DFT results

When CsRbTeSe4 [Cm] is calculated with GGA-PBEsol, the polycrystalline shear modulus in the Voigt-Reuss-Hill approximation is 9.11 GPa, the Young's modulus E in the Hill approximation is 23.08 GPa, the max. Γ phonon freq. (computed cell) is 245.3 cm-1, the formation energy referenced to the C2/m phases of Rb$_{2}$TeSe$_{4}$ and Cs$_{2}$TeSe$_{4}$ is 4.457 meV per atom, the Poisson's ratio (Voigt–Reuss–Hill average) is 0.267 and the longitudinal sound speed in the polycrystalline material is 2.451 km s⁻¹.
We ran PET-MAD-S 1.6 (machine-learned potential) on C$_{3}$MoSi$_{2}$ [P3m1, no. 156] and found that its polycrystalline shear modulus in the Voigt-Reuss-Hill approximation is 107.5 GPa, its Young's modulus E in the Hill approximation is 275.9 GPa, its elastic stiffness coefficient c$_{11}$ is 384.8 GPa, its elastic stiffness coefficient c$_{12}$ is 117.9 GPa, its elastic stiffness coefficient c$_{13}$ is 106.4 GPa and its elastic stiffness coefficient c$_{33}$ is 484.9 GPa.
When MoN$_{2}$Ta [P-3m1, no. 164] is calculated with PET-OMAD-S (machine-learned potential), the polycrystalline shear modulus in the Voigt-Reuss-Hill approximation is 208.8 GPa, the Young's modulus E in the Hill approximation is 518.9 GPa, the elastic stiffness coefficient c$_{11}$ is 530.0 GPa, the elastic stiffness coefficient c$_{12}$ is 206.9 GPa, the elastic stiffness coefficient c$_{13}$ is 213.6 GPa and the elastic stiffness coefficient c$_{33}$ is 730.9 GPa.
When NbP$_{2}$Ta [Pmm2, no. 25] is calculated with MACE-MPA-0 (machine-learned potential), the polycrystalline shear modulus in the Voigt-Reuss-Hill approximation is 120.3 GPa, the Young's modulus E in the Hill approximation is 302.9 GPa and the Poisson's ratio (Voigt–Reuss–Hill average) is 0.259.
Experimentally, LiNbO3 (R3c) has a shear modulus of 68 GPa and a Young's modulus of 170 GPa. We ran r2SCAN meta-GGA on ilmenite-type LiNbO3 [R-3] and found that its polycrystalline shear modulus in the Voigt-Reuss-Hill approximation is 40.81 GPa, its Young's modulus E in the Hill approximation is 106.4 GPa, its elastic stiffness coefficient c$_{11}$ is 225.4 GPa, its elastic stiffness coefficient c$_{12}$ is 109.5 GPa, its elastic stiffness coefficient c$_{13}$ is 19.30 GPa and its elastic stiffness coefficient c$_{33}$ is 132.3 GPa.
When In3Al3P3SbAs2 [P31m] is calculated with PET-OMat-S (machine-learned potential), the polycrystalline shear modulus in the Voigt-Reuss-Hill approximation is 30.65 GPa, the Young's modulus E in the Hill approximation is 78.09 GPa, the max. Γ phonon freq. (computed cell) is 348.8 cm-1 and the formation energy referenced to the P3m1 phases of InAlPAs and InAlPSb is 1.688 meV per atom.
When In$_{2}$Ni [I4/mcm, no. 140] is calculated with PET-OMat-S (machine-learned potential), the polycrystalline shear modulus in the Voigt-Reuss-Hill approximation is 21.14 GPa, the Young's modulus E in the Hill approximation is 56.47 GPa, the elastic stiffness coefficient c$_{11}$ is 105.4 GPa, the elastic stiffness coefficient c$_{12}$ is 61.42 GPa, the elastic stiffness coefficient c$_{13}$ is 43.64 GPa and the elastic stiffness coefficient c$_{33}$ is 54.07 GPa.
We ran GGA-PBE on GeSi$_{2}$Sn [Pmm2, no. 25] and found that its polycrystalline shear modulus in the Voigt-Reuss-Hill approximation is 43.12 GPa, its Young's modulus E in the Hill approximation is 105.4 GPa and its formation energy referenced to the Pmma phases of SiGe and SiSn is 13.27 meV per atom.